Relaxed structures from a DFT study of Cu on Ga's site at the P core of the Lomer edge dislocation in GaP (F-43m)

They can include metastable forms and reference structures, such as a clean host or a free molecule. Learned potentials proposed many of the starting structures, and made any amorphous part.

The defect in the dipole's cell (CuGa279P280, charge +2), relaxed in r2SCAN:
560
Lattice="19.1433 -19.3605 -1.9294 19.1434 19.3605 1.9258 0 0 15.4207" pbc="T T T"
P 29.353 -4.618 -0.094
Ga 26.786 -0.623 -0.061
Ga 31.921 -0.621 -0.059
Ga 19.172 -17.301 -0.003
P 17.367 -15.862 -0.004
P 21.187 -15.92 -0.007
Ga 19.674 -11.772 -0.008
Ga 23.51 -11.801 -0.006
Ga 15.918 -11.675 -0.006
Ga 12.149 -11.513 -0.004
P 25.498 -10.454 -0.006
P 21.603 -10.388 -0.007
P 10.207 -10.253 -0.002
P 14.079 -10.26 -0.006
P 17.827 -10.338 -0.009
Ga 8.281 -6.418 0.001
Ga 12.126 -6.418 -0.005
Ga 15.889 -6.311 -0.011
Ga 19.614 -6.219 -0.008
Ga 23.484 -6.197 -0.008
Ga 27.45 -6.09 -0.001
Ga 31.252 -6.092 0.003
P 10.204 -5.165 0
P 6.445 -5.024 0.009
P 13.964 -5.022 -0.01
P 17.667 -4.834 -0.007
P 21.481 -4.823 -0.008
P 25.377 -4.768 -0.014
P 33.324 -4.77 -0.011
Ga 8.988 -1.199 0.006
Ga 11.418 -1.199 -0.002
Ga 5.332 -0.781 0.004
Ga 15.08 -0.782 -0.005
Ga 1.468 -0.708 0.002
Ga 18.945 -0.709 -0.005
Ga 22.842 -0.669 -0.011
Ga 35.861 -0.667 -0.009
P 18.781 -18.643 1.924
Ga 21.409 -14.553 1.921
Ga 17.591 -14.51 1.924
P 23.412 -13.205 1.92
P 19.548 -13.14 1.92
P 15.835 -12.996 1.922
Ga 10.206 -8.967 1.925
Ga 14.08 -8.97 1.922
Ga 17.842 -8.999 1.918
Ga 21.62 -8.995 1.92
Ga 25.503 -9.02 1.924
Ga 29.35 -9.027 1.928
P 8.268 -7.704 1.929
P 12.144 -7.703 1.923
P 15.956 -7.624 1.917
P 19.7 -7.589 1.92
P 23.542 -7.61 1.919
P 27.42 -7.568 1.918
Ga 10.2 -3.892 1.927
Ga 6.563 -3.718 1.938
Ga 13.843 -3.716 1.916
Ga 17.472 -3.478 1.92
Ga 21.302 -3.45 1.919
Ga 25.249 -3.378 1.91
Ga 33.454 -3.379 1.912
Ga 29.353 -3.298 1.866
P 8.445 -2.435 1.934
P 11.96 -2.436 1.928
P 4.913 -2.118 1.931
P 15.497 -2.119 1.923
P 19.289 -2.057 1.922
P 23.153 -2.03 1.919
P 35.548 -2.03 1.921
P 27.163 -1.935 1.906
P 31.541 -1.934 1.908
Ga 7.877 1.841 1.929
Ga 12.532 1.838 1.928
Ga 3.897 2.018 1.927
Ga 16.514 2.015 1.927
Ga 20.385 2.058 1.925
Ga 24.171 2.112 1.918
Ga 34.531 2.114 1.918
Ga 27.703 2.555 1.911
Ga 31 2.557 1.911
P 10.206 2.99 1.928
P 5.998 3.327 1.924
P 14.413 3.324 1.93
P 18.369 3.437 1.93
P 22.191 3.496 1.93
P 25.761 3.766 1.925
P 32.941 3.768 1.922
P 29.351 4.112 1.922
Ga 8.276 7.428 1.926
Ga 12.138 7.427 1.928
Ga 16.046 7.557 1.93
Ga 19.883 7.586 1.932
Ga 23.638 7.684 1.927
Ga 27.408 7.847 1.924
P 10.207 8.885 1.926
P 14.059 8.905 1.927
P 17.953 8.969 1.931
P 21.729 9.02 1.933
P 25.478 9.099 1.928
Ga 23.665 13.047 1.935
Ga 19.942 13.14 1.931
Ga 16.073 13.162 1.927
P 18.076 14.536 1.927
P 21.888 14.524 1.931
P 17.361 -15.867 3.85
P 21.183 -15.922 3.848
Ga 19.673 -11.772 3.847
Ga 23.506 -11.806 3.85
Ga 15.918 -11.675 3.85
P 21.602 -10.389 3.847
P 14.078 -10.26 3.849
P 17.826 -10.338 3.846
Ga 15.888 -6.31 3.844
Ga 19.612 -6.22 3.847
Ga 23.471 -6.208 3.848
Ga 27.393 -6.138 3.847
Ga 31.309 -6.139 3.849
P 13.963 -5.022 3.846
P 17.668 -4.834 3.848
P 21.48 -4.824 3.848
P 25.366 -4.773 3.846
P 33.335 -4.774 3.85
Ga 18.95 -0.71 3.85
Ga 22.847 -0.675 3.847
Ga 35.855 -0.675 3.849
Ga 26.798 -0.602 3.834
Ga 31.906 -0.601 3.836
P 24.664 0.788 3.849
P 34.038 0.789 3.848
P 28.231 1.287 3.848
P 30.472 1.288 3.849
Ga 33.042 5.083 3.849
Ga 29.351 5.353 3.849
Ga 19.168 -17.303 3.853
Ga 12.148 -11.513 3.852
P 25.495 -10.461 3.85
P 10.207 -10.253 3.853
Ga 8.281 -6.418 3.856
Ga 12.126 -6.417 3.851
P 10.204 -5.165 3.855
P 6.445 -5.024 3.864
P 29.351 -4.669 3.851
Ga 8.988 -1.197 3.861
Ga 11.417 -1.197 3.853
Ga 5.328 -0.781 3.859
Ga 15.083 -0.782 3.85
Ga 1.463 -0.71 3.857
P 7.429 0.516 3.855
P 12.982 0.513 3.857
P 3.517 0.671 3.853
P 16.895 0.669 3.855
P 20.776 0.716 3.853
Ga 10.206 4.466 3.855
Ga 6.163 4.718 3.852
Ga 14.248 4.715 3.857
Ga 18.147 4.805 3.857
Ga 21.966 4.849 3.856
Ga 25.66 5.082 3.851
P 8.25 5.971 3.853
P 12.163 5.97 3.855
P 16.143 6.152 3.857
P 20.008 6.217 3.86
P 23.723 6.363 3.856
P 27.42 6.57 3.852
P 31.282 6.571 3.85
Ga 14.056 10.338 3.857
Ga 17.937 10.363 3.858
Ga 21.713 10.359 3.861
Ga 25.474 10.389 3.855
P 16.016 11.748 3.854
P 23.598 11.734 3.863
P 12.138 11.791 3.85
P 19.856 11.769 3.858
Ga 18.255 15.91 3.853
Ga 22.083 15.881 3.859
P 20.267 17.303 3.854
P 18.781 -18.644 5.781
Ga 21.407 -14.555 5.776
Ga 17.591 -14.51 5.777
P 23.41 -13.208 5.776
P 19.548 -13.14 5.774
P 15.835 -12.996 5.777
Ga 10.206 -8.967 5.781
Ga 14.08 -8.97 5.777
Ga 17.842 -8.999 5.773
Ga 21.617 -8.998 5.776
Ga 25.496 -9.028 5.778
P 8.267 -7.704 5.784
P 12.144 -7.703 5.778
P 15.956 -7.624 5.772
P 19.7 -7.589 5.775
P 23.539 -7.613 5.777
P 27.419 -7.572 5.779
Ga 10.2 -3.891 5.782
Ga 6.563 -3.718 5.793
Ga 13.844 -3.715 5.771
Ga 17.473 -3.479 5.775
Ga 21.303 -3.452 5.777
Ga 25.243 -3.384 5.778
Ga 33.46 -3.385 5.781
Ga 29.352 -3.252 5.78
P 8.444 -2.434 5.789
P 11.96 -2.436 5.782
P 4.912 -2.118 5.786
P 15.498 -2.119 5.779
P 19.291 -2.058 5.779
P 23.155 -2.031 5.779
P 35.546 -2.031 5.781
P 27.16 -1.932 5.779
P 31.543 -1.932 5.781
Ga 7.876 1.84 5.783
Ga 12.534 1.837 5.783
Ga 3.894 2.017 5.782
Ga 16.517 2.014 5.782
Ga 20.389 2.056 5.781
Ga 24.18 2.107 5.78
Ga 34.522 2.109 5.779
Ga 27.703 2.56 5.778
Ga 31 2.561 5.779
P 10.206 2.988 5.782
P 5.996 3.326 5.779
P 14.415 3.322 5.785
P 18.372 3.436 5.785
P 22.197 3.492 5.783
P 25.762 3.767 5.78
P 32.94 3.769 5.778
P 29.351 4.115 5.779
Ga 8.273 7.421 5.782
Ga 12.14 7.42 5.784
Ga 16.05 7.552 5.786
Ga 19.884 7.585 5.787
Ga 23.639 7.684 5.783
Ga 27.409 7.846 5.78
P 10.207 8.877 5.782
P 14.062 8.898 5.783
P 17.954 8.968 5.786
P 21.73 9.02 5.788
P 25.478 9.099 5.783
Ga 23.665 13.048 5.791
Ga 19.944 13.138 5.786
Ga 16.087 13.151 5.782
P 18.077 14.536 5.783
P 21.888 14.525 5.786
Ga 19.171 -17.302 7.709
P 17.367 -15.862 7.704
P 21.186 -15.921 7.704
Ga 19.673 -11.772 7.702
Ga 23.506 -11.806 7.704
Ga 15.918 -11.675 7.705
Ga 12.149 -11.513 7.708
P 25.495 -10.461 7.706
P 21.602 -10.389 7.704
P 10.207 -10.253 7.708
P 14.079 -10.26 7.704
P 17.826 -10.338 7.701
Ga 8.281 -6.418 7.711
Ga 12.126 -6.417 7.705
Ga 15.888 -6.31 7.699
Ga 19.612 -6.22 7.704
Ga 23.471 -6.208 7.707
Ga 27.393 -6.138 7.711
Ga 31.309 -6.139 7.712
P 10.204 -5.165 7.71
P 6.445 -5.024 7.719
P 13.964 -5.022 7.701
P 17.668 -4.834 7.703
P 21.48 -4.824 7.706
P 25.366 -4.773 7.71
P 33.335 -4.774 7.713
P 29.351 -4.669 7.709
Ga 8.988 -1.197 7.716
Ga 11.417 -1.197 7.708
Ga 5.328 -0.781 7.715
Ga 15.083 -0.782 7.706
Ga 1.462 -0.71 7.713
Ga 18.95 -0.71 7.707
Ga 22.846 -0.675 7.71
Ga 35.855 -0.675 7.712
Ga 26.798 -0.602 7.724
Ga 31.905 -0.601 7.725
P 7.429 0.517 7.71
P 12.982 0.513 7.712
P 3.517 0.671 7.709
P 16.895 0.669 7.711
P 20.776 0.716 7.71
P 24.664 0.788 7.711
P 34.038 0.789 7.71
P 28.231 1.287 7.709
P 30.472 1.288 7.71
Ga 10.206 4.463 7.71
Ga 6.162 4.716 7.707
Ga 14.249 4.713 7.712
Ga 18.148 4.803 7.712
Ga 21.966 4.848 7.71
Ga 25.66 5.082 7.71
Ga 33.042 5.083 7.707
Ga 29.351 5.353 7.709
P 8.249 5.967 7.709
P 12.164 5.967 7.711
P 16.145 6.15 7.713
P 20.009 6.217 7.714
P 23.723 6.363 7.711
P 27.42 6.57 7.708
P 31.281 6.57 7.706
Ga 10.207 10.324 7.709
Ga 14.062 10.332 7.711
Ga 17.94 10.36 7.714
Ga 21.714 10.359 7.716
Ga 25.474 10.389 7.71
P 16.018 11.746 7.712
P 23.598 11.734 7.717
P 12.139 11.788 7.71
P 19.856 11.769 7.714
Ga 18.255 15.908 7.712
Ga 22.082 15.881 7.714
P 20.265 17.302 7.711
P 18.789 -18.641 9.636
Ga 21.41 -14.552 9.632
Ga 17.593 -14.508 9.633
P 23.414 -13.204 9.633
P 19.55 -13.139 9.63
P 15.835 -12.996 9.632
Ga 10.206 -8.967 9.636
Ga 14.081 -8.97 9.632
Ga 17.843 -8.999 9.628
Ga 21.619 -8.995 9.632
Ga 25.502 -9.021 9.632
Ga 29.35 -9.027 9.632
P 8.267 -7.704 9.639
P 12.144 -7.703 9.633
P 15.957 -7.624 9.627
P 19.7 -7.589 9.631
P 23.542 -7.611 9.636
P 27.42 -7.569 9.64
Ga 10.2 -3.892 9.636
Ga 6.564 -3.719 9.648
Ga 13.844 -3.716 9.627
Ga 17.472 -3.479 9.631
Ga 21.302 -3.45 9.636
Ga 25.248 -3.378 9.647
P 8.444 -2.434 9.643
P 11.96 -2.436 9.637
P 4.914 -2.118 9.642
P 15.497 -2.119 9.634
P 19.289 -2.057 9.635
P 23.153 -2.029 9.638
P 35.548 -2.03 9.64
Ga 7.877 1.841 9.638
Ga 12.533 1.837 9.638
Ga 3.897 2.017 9.637
Ga 16.515 2.015 9.637
Ga 20.385 2.058 9.637
Ga 24.171 2.112 9.641
Ga 34.531 2.114 9.64
Ga 27.702 2.555 9.646
Ga 31 2.556 9.648
P 10.206 2.989 9.638
P 5.997 3.326 9.635
P 14.414 3.323 9.641
P 18.369 3.437 9.641
P 22.191 3.496 9.638
P 25.761 3.766 9.636
P 32.94 3.768 9.633
P 29.35 4.112 9.636
Ga 8.273 7.421 9.636
Ga 12.14 7.42 9.637
Ga 16.05 7.552 9.64
Ga 19.884 7.585 9.642
Ga 23.638 7.683 9.638
Ga 27.408 7.847 9.635
P 10.207 8.877 9.637
P 14.062 8.898 9.639
P 17.954 8.968 9.642
P 21.73 9.019 9.643
P 25.478 9.099 9.638
Ga 23.665 13.047 9.646
Ga 19.944 13.138 9.642
Ga 16.087 13.151 9.642
P 18.077 14.536 9.641
P 21.888 14.525 9.642
Ga 33.454 -3.379 9.65
Ga 29.351 -3.299 9.693
P 27.162 -1.935 9.652
P 31.541 -1.935 9.654
Ga 19.174 -17.3 11.563
P 17.37 -15.86 11.56
P 21.189 -15.92 11.559
Ga 19.674 -11.771 11.558
Ga 23.511 -11.801 11.56
Ga 15.919 -11.675 11.56
Ga 12.149 -11.513 11.562
P 25.498 -10.454 11.563
P 21.603 -10.388 11.559
P 10.207 -10.253 11.563
P 14.079 -10.26 11.56
P 17.827 -10.338 11.556
Ga 8.281 -6.419 11.566
Ga 12.126 -6.417 11.561
Ga 15.889 -6.311 11.554
Ga 19.614 -6.219 11.559
Ga 23.484 -6.197 11.563
Ga 27.45 -6.091 11.557
Ga 31.251 -6.092 11.559
P 10.204 -5.165 11.565
P 6.445 -5.024 11.574
P 13.964 -5.022 11.556
P 17.668 -4.834 11.559
P 21.481 -4.824 11.562
P 25.377 -4.769 11.571
P 33.324 -4.77 11.574
Ga 8.988 -1.199 11.571
Ga 11.418 -1.199 11.563
Ga 5.332 -0.781 11.57
Ga 15.08 -0.782 11.561
Ga 1.468 -0.708 11.569
Ga 18.945 -0.709 11.562
Ga 22.842 -0.668 11.568
Ga 35.861 -0.669 11.57
Ga 26.784 -0.623 11.618
Ga 31.919 -0.622 11.621
P 7.432 0.518 11.566
P 12.979 0.513 11.567
P 3.521 0.672 11.564
P 16.891 0.67 11.566
P 20.768 0.719 11.565
P 24.654 0.797 11.564
P 34.049 0.798 11.562
P 28.229 1.273 11.565
P 30.472 1.273 11.565
Ga 10.206 4.466 11.565
Ga 6.164 4.718 11.563
Ga 14.247 4.716 11.568
Ga 18.146 4.806 11.568
Ga 21.964 4.85 11.566
Ga 25.659 5.081 11.565
Ga 33.043 5.082 11.562
Ga 29.351 5.353 11.563
P 8.25 5.971 11.565
P 12.163 5.97 11.567
P 16.142 6.153 11.57
P 20.007 6.218 11.57
P 23.722 6.363 11.566
P 27.419 6.57 11.563
P 31.282 6.57 11.561
Ga 14.055 10.338 11.566
Ga 17.937 10.362 11.57
Ga 21.713 10.359 11.571
Ga 25.474 10.388 11.566
P 16.016 11.748 11.57
P 23.598 11.734 11.572
P 12.138 11.791 11.571
P 19.856 11.769 11.57
Ga 18.255 15.91 11.571
Ga 22.083 15.881 11.57
P 20.268 17.303 11.567
P 29.351 -4.619 11.654
P 18.789 -18.641 13.49
Ga 21.411 -14.552 13.487
Ga 17.593 -14.508 13.488
P 23.414 -13.204 13.487
P 19.55 -13.139 13.485
P 15.836 -12.996 13.487
Ga 10.206 -8.967 13.491
Ga 14.081 -8.97 13.487
Ga 17.843 -8.999 13.484
Ga 21.622 -8.993 13.486
Ga 25.512 -9.007 13.489
Ga 29.351 -9.013 13.491
P 8.267 -7.704 13.495
P 12.145 -7.703 13.489
P 15.957 -7.624 13.483
P 19.701 -7.589 13.486
P 23.544 -7.609 13.488
P 27.426 -7.551 13.489
Ga 10.2 -3.893 13.492
Ga 6.564 -3.72 13.503
Ga 13.842 -3.717 13.482
Ga 17.469 -3.478 13.486
Ga 21.3 -3.445 13.487
Ga 25.28 -3.336 13.488
Ga 33.423 -3.336 13.492
Cu 29.356 -3.208 13.49
P 8.445 -2.434 13.499
P 11.959 -2.436 13.493
P 4.916 -2.117 13.497
P 15.494 -2.118 13.489
P 19.284 -2.057 13.489
P 23.147 -2.029 13.489
P 27.218 -1.972 13.489
P 31.486 -1.971 13.492
P 35.555 -2.03 13.491
Ga 7.879 1.842 13.494
Ga 12.531 1.838 13.494
Ga 3.899 2.018 13.492
Ga 16.513 2.016 13.493
Ga 20.383 2.06 13.492
Ga 24.167 2.113 13.491
Ga 34.535 2.115 13.489
Ga 27.704 2.555 13.489
Ga 30.998 2.555 13.49
P 10.206 2.99 13.494
P 5.999 3.328 13.49
P 14.412 3.324 13.496
P 18.367 3.438 13.496
P 22.189 3.498 13.494
P 25.761 3.765 13.491
P 32.941 3.766 13.488
P 29.351 4.113 13.489
Ga 8.276 7.428 13.492
Ga 12.137 7.427 13.493
Ga 16.045 7.557 13.496
Ga 19.882 7.586 13.497
Ga 23.637 7.684 13.493
Ga 27.408 7.847 13.49
P 10.207 8.885 13.494
P 14.058 8.905 13.497
P 17.953 8.969 13.497
P 21.729 9.02 13.498
P 25.477 9.099 13.494
Ga 23.665 13.047 13.501
Ga 19.942 13.139 13.497
Ga 16.073 13.162 13.497
P 18.076 14.536 13.497
P 21.888 14.524 13.497
P 7.433 0.518 15.421
P 12.979 0.513 15.422
P 3.522 0.672 15.419
P 16.891 0.67 15.421
P 20.769 0.719 15.419
P 24.654 0.797 15.418
P 34.049 0.799 15.416
P 28.23 1.273 15.413
P 30.474 1.274 15.414
Ga 10.206 4.468 15.421
Ga 6.165 4.72 15.418
Ga 14.247 4.717 15.423
Ga 18.145 4.806 15.423
Ga 21.964 4.85 15.421
Ga 25.659 5.081 15.417
Ga 33.043 5.082 15.414
Ga 29.351 5.354 15.415
P 8.251 5.973 15.42
P 12.162 5.972 15.422
P 16.141 6.153 15.424
P 20.007 6.219 15.425
P 23.722 6.363 15.421
P 27.419 6.57 15.418
P 31.282 6.57 15.416
Ga 14.045 10.352 15.422
Ga 17.935 10.365 15.424
Ga 21.712 10.359 15.426
Ga 25.474 10.389 15.421
P 16.014 11.75 15.422
P 23.598 11.734 15.428
P 12.132 11.81 15.421
P 19.855 11.769 15.424
Ga 18.258 15.914 15.422
Ga 22.086 15.881 15.425
P 20.273 17.304 15.421
